Formula  Space group  Theory  Result
Heusler SnMnNi2  Fm-3m  r²SCAN  bulk modulus K 153 GPa
VNa2O3  Pnma  r²SCAN  modulus of rigidity (G) 38 GPa; Young's modulus 97 GPa